When NaLi2Te3 [P-62m] is calculated with PBEsol, the enthalpy of formation is -0.68 eV/atom.